Computed values

crystal  space group  method  result
ZrGa₂  Imma  DFT (r2SCAN)  EFG tensor eigenvalue V_zz for Zr -3.94 ×10²¹ V/m²; Zr quadrupolar asymmetry parameter η_Q 0.04; Zr quadrupolar coupling magnitude 16.8 MHz; max. NQR freq. (Zr) 5.03 MHz; EFG tensor eigenvalue V_zz for Ga 5.72 ×10²¹ V/m²; Ga quadrupolar asymmetry parameter η_Q 0.01
Pb(SeH)Br  C2/m  r2SCAN+rVV10  EFG tensor eigenvalue V_zz for Se 26.0 ×10²¹ V/m²; Se quadrupolar asymmetry parameter η_Q 0.11; EFG tensor eigenvalue V_zz for Br 13.3 ×10²¹ V/m²; Br quadrupolar asymmetry parameter η_Q 0.00; Br quadrupolar coupling magnitude 99.3 MHz; max. NQR freq. (Br) 49.6 MHz
Sr₂Fe(BO₃)₂  C2/m  r2SCAN+U  EFG tensor eigenvalue V_zz for Sr 4.32 ×10²¹ V/m²; Sr quadrupolar asymmetry parameter η_Q 0.28; Sr quadrupolar coupling magnitude 31.8 MHz; max. NQR freq. (Sr) 5.27 MHz; EFG tensor eigenvalue V_zz for Fe 16.6 ×10²¹ V/m²; Fe quadrupolar asymmetry parameter η_Q 0.42
La4Pd3Zn  Pmm2  DFT (r2SCAN)  EFG tensor eigenvalue V_zz for Zn 3.43 ×10²¹ V/m²; Zn quadrupolar asymmetry parameter η_Q 0.04; Zn quadrupolar coupling magnitude 10.1 MHz; max. NQR freq. (Zn) 3.04 MHz
Sc5MgPt6  Immm  DFT (r2SCAN)  EFG tensor eigenvalue V_zz for Mg -0.16 ×10²¹ V/m²; Mg quadrupolar asymmetry parameter η_Q 0.16; Mg quadrupolar coupling magnitude 0.769 MHz; max. NQR freq. (Mg) 0.230 MHz
Ca4Cu3Zn2As5  P63/mmc  DFT (r2SCAN)  EFG tensor eigenvalue V_zz for Zn 0.93 ×10²¹ V/m²; Zn quadrupolar asymmetry parameter η_Q 0.00; Zn quadrupolar coupling magnitude 2.73 MHz; max. NQR freq. (Zn) 0.819 MHz
NdZnSn  P6₃/mmc  DFT (r2SCAN)  EFG tensor eigenvalue V_zz for Zn 2.01 ×10²¹ V/m²; Zn quadrupolar asymmetry parameter η_Q 0.00; Zn quadrupolar coupling magnitude 5.94 MHz; max. NQR freq. (Zn) 1.78 MHz; EFG tensor eigenvalue V_zz for Sn -5.08 ×10²¹ V/m²; Sn quadrupolar asymmetry parameter η_Q 0.00
HfGaAl  Cmmm  DFT (r2SCAN)  EFG tensor eigenvalue V_zz for Hf 6.33 ×10²¹ V/m²; Hf quadrupolar asymmetry parameter η_Q 0.67; Hf quadrupolar coupling magnitude 516 MHz; max. NQR freq. (Hf) 105 MHz; EFG tensor eigenvalue V_zz for Ga 7.18 ×10²¹ V/m²; Ga quadrupolar asymmetry parameter η_Q 0.79
SrGa12O19  P63/mmc  DFT (r2SCAN)  EFG tensor eigenvalue V_zz for Sr -2.88 ×10²¹ V/m²; Sr quadrupolar asymmetry parameter η_Q 0.00; Sr quadrupolar coupling magnitude 21.2 MHz; max. NQR freq. (Sr) 3.54 MHz
Rh3Tl2S2  R-3m  DFT (r2SCAN)  EFG tensor eigenvalue V_zz for Rh -2.24 ×10²¹ V/m²; Rh quadrupolar asymmetry parameter η_Q 0.35; EFG tensor eigenvalue V_zz for S -4.27 ×10²¹ V/m²; S quadrupolar asymmetry parameter η_Q 0.00; S quadrupolar coupling magnitude 7.16 MHz; max. NQR freq. (S) 3.58 MHz
Ba₃Pd₄Ag₂  C2/m  DFT (r2SCAN)  EFG tensor eigenvalue V_zz for Ag 11.7 ×10²¹ V/m²; Ag quadrupolar asymmetry parameter η_Q 0.03
KCa₂TcN₄  Pmn2₁  DFT (r2SCAN)  EFG tensor eigenvalue V_zz for K 1.25 ×10²¹ V/m²; K quadrupolar asymmetry parameter η_Q 0.60; K quadrupolar coupling magnitude 1.82 MHz; max. NQR freq. (K) 0.962 MHz; EFG tensor eigenvalue V_zz for Ca -3.66 ×10²¹ V/m²; Ca quadrupolar asymmetry parameter η_Q 0.30
ZrCo₂Al₅  I4/mmm  DFT (r2SCAN)  EFG tensor eigenvalue V_zz for Zr 0.69 ×10²¹ V/m²; Zr quadrupolar asymmetry parameter η_Q 0.00; Zr quadrupolar coupling magnitude 2.92 MHz; max. NQR freq. (Zr) 0.876 MHz; EFG tensor eigenvalue V_zz for Co -2.84 ×10²¹ V/m²; Co quadrupolar asymmetry parameter η_Q 0.00
CaMnSnO₄  Imma  r2SCAN+U  EFG tensor eigenvalue V_zz for Ca -1.36 ×10²¹ V/m²; Ca quadrupolar asymmetry parameter η_Q 0.43; Ca quadrupolar coupling magnitude 1.34 MHz; max. NQR freq. (Ca) 0.282 MHz; EFG tensor eigenvalue V_zz for Mn 5.27 ×10²¹ V/m²; Mn quadrupolar asymmetry parameter η_Q 0.59
Rb2LaF6  P-62m  DFT (r2SCAN)  EFG tensor eigenvalue V_zz for Rb 5.00 ×10²¹ V/m²; Rb quadrupolar asymmetry parameter η_Q 0.00; Rb quadrupolar coupling magnitude 16.1 MHz; max. NQR freq. (Rb) 8.06 MHz; EFG tensor eigenvalue V_zz for La -5.85 ×10²¹ V/m²; La quadrupolar asymmetry parameter η_Q 0.00
BaCa2YPd  P4/mmm  DFT (r2SCAN)  EFG tensor eigenvalue V_zz for Ba 2.69 ×10²¹ V/m²; Ba quadrupolar asymmetry parameter η_Q 0.00; Ba quadrupolar coupling magnitude 15.4 MHz; max. NQR freq. (Ba) 7.69 MHz; EFG tensor eigenvalue V_zz for Ca -5.24 ×10²¹ V/m²; Ca quadrupolar asymmetry parameter η_Q 0.10
ordered Hf₀.₅Zr₀.₅Ge  Pmc2₁  DFT (r2SCAN)  EFG tensor eigenvalue V_zz for Hf -4.14 ×10²¹ V/m²; Hf quadrupolar asymmetry parameter η_Q 0.20; Hf quadrupolar coupling magnitude 337 MHz; max. NQR freq. (Hf) 72.0 MHz; EFG tensor eigenvalue V_zz for Zr -1.82 ×10²¹ V/m²; Zr quadrupolar asymmetry parameter η_Q 0.33
Rb₂TcI₄Br₂  C2/m  r2SCAN+rVV10  EFG tensor eigenvalue V_zz for Rb 0.58 ×10²¹ V/m²; Rb quadrupolar asymmetry parameter η_Q 0.29; Rb quadrupolar coupling magnitude 1.88 MHz; max. NQR freq. (Rb) 0.955 MHz; EFG tensor eigenvalue V_zz for Tc -2.35 ×10²¹ V/m²; Tc quadrupolar asymmetry parameter η_Q 0.45
CsTlI₄  P2₁/c  r2SCAN+rVV10  EFG tensor eigenvalue V_zz for Cs -2.05 ×10²¹ V/m²; Cs quadrupolar asymmetry parameter η_Q 0.63; Cs quadrupolar coupling magnitude 0.170 MHz; max. NQR freq. (Cs) 0.035 MHz; EFG tensor eigenvalue V_zz for Tl -7.46 ×10²¹ V/m²; Tl quadrupolar asymmetry parameter η_Q 0.51
HfAlSi  Cmcm  DFT (r2SCAN)  EFG tensor eigenvalue V_zz for Hf 9.30 ×10²¹ V/m²; Hf quadrupolar asymmetry parameter η_Q 0.32; Hf quadrupolar coupling magnitude 758 MHz; max. NQR freq. (Hf) 161 MHz; EFG tensor eigenvalue V_zz for Al -1.31 ×10²¹ V/m²; Al quadrupolar asymmetry parameter η_Q 0.30
Pb₄GeS₅  I4  r2SCAN+rVV10  EFG tensor eigenvalue V_zz for Pb 1.59 ×10²¹ V/m²; Pb quadrupolar asymmetry parameter η_Q 0.43; EFG tensor eigenvalue V_zz for Ge -11.2 ×10²¹ V/m²; Ge quadrupolar asymmetry parameter η_Q 0.00; Ge quadrupolar coupling magnitude 53.3 MHz; max. NQR freq. (Ge) 8.88 MHz
GaPu₃S₆  Cmc2₁  DFT (r2SCAN)  EFG tensor eigenvalue V_zz for Ga -1.87 ×10²¹ V/m²; Ga quadrupolar asymmetry parameter η_Q 0.19; Ga quadrupolar coupling magnitude 7.72 MHz; max. NQR freq. (Ga) 3.88 MHz
ordered InI₀.₂Br₀.₈  C2/m  r2SCAN+rVV10  EFG tensor eigenvalue V_zz for I -22.5 ×10²¹ V/m²; I quadrupolar asymmetry parameter η_Q 0.43; I quadrupolar coupling magnitude 375 MHz; max. NQR freq. (I) 109 MHz
ScGa₅Al  P4/mmm  DFT (r2SCAN)  EFG tensor eigenvalue V_zz for Sc -1.47 ×10²¹ V/m²; Sc quadrupolar asymmetry parameter η_Q 0.00; Sc quadrupolar coupling magnitude 7.81 MHz; max. NQR freq. (Sc) 1.67 MHz; EFG tensor eigenvalue V_zz for Al 0.02 ×10²¹ V/m²
Pd2AgGa2  P4/mbm  DFT (r2SCAN)  EFG tensor eigenvalue V_zz for Ga -3.87 ×10²¹ V/m²; Ga quadrupolar asymmetry parameter η_Q 0.17; Ga quadrupolar coupling magnitude 16.0 MHz; max. NQR freq. (Ga) 8.04 MHz
Lu₅In₃  P6₃/mcm  DFT (r2SCAN)  EFG tensor eigenvalue V_zz for In 15.3 ×10²¹ V/m²; In quadrupolar asymmetry parameter η_Q 0.35; In quadrupolar coupling magnitude 285 MHz; max. NQR freq. (In) 47.0 MHz
K₂ZnHfO₄  I-4  DFT (r2SCAN)  EFG tensor eigenvalue V_zz for Zn 4.12 ×10²¹ V/m²; Zn quadrupolar asymmetry parameter η_Q 0.00; Zn quadrupolar coupling magnitude 12.1 MHz; max. NQR freq. (Zn) 3.64 MHz; EFG tensor eigenvalue V_zz for Hf 10.9 ×10²¹ V/m²; Hf quadrupolar asymmetry parameter η_Q 0.00
Ba₃In₂Ga₂  Immm  DFT (r2SCAN)  EFG tensor eigenvalue V_zz for In 9.56 ×10²¹ V/m²; In quadrupolar asymmetry parameter η_Q 0.29; In quadrupolar coupling magnitude 178 MHz; max. NQR freq. (In) 29.5 MHz; EFG tensor eigenvalue V_zz for Ga 4.99 ×10²¹ V/m²; Ga quadrupolar asymmetry parameter η_Q 0.53
Sc₆P₂S₃  C2/m  DFT (r2SCAN)  EFG tensor eigenvalue V_zz for P -0.32 ×10²¹ V/m²; P quadrupolar asymmetry parameter η_Q 0.61
Sc₂ZrIr  Pnma  DFT (r2SCAN)  EFG tensor eigenvalue V_zz for Sc 3.40 ×10²¹ V/m²; Sc quadrupolar asymmetry parameter η_Q 0.79; Sc quadrupolar coupling magnitude 18.1 MHz; max. NQR freq. (Sc) 3.62 MHz; EFG tensor eigenvalue V_zz for Zr -9.12 ×10²¹ V/m²; Zr quadrupolar asymmetry parameter η_Q 0.58
CsGd₂CuTeS₃  Cmcm  r2SCAN+rVV10  EFG tensor eigenvalue V_zz for Cs 6.18 ×10²¹ V/m²; Cs quadrupolar asymmetry parameter η_Q 0.02; Cs quadrupolar coupling magnitude 0.513 MHz; max. NQR freq. (Cs) 0.110 MHz; EFG tensor eigenvalue V_zz for Gd 5.29 ×10²¹ V/m²; Gd quadrupolar asymmetry parameter η_Q 0.71
YNiGe  Pnma  DFT (r2SCAN)  EFG tensor eigenvalue V_zz for Ge 6.63 ×10²¹ V/m²; Ge quadrupolar asymmetry parameter η_Q 0.29; Ge quadrupolar coupling magnitude 31.4 MHz; max. NQR freq. (Ge) 5.20 MHz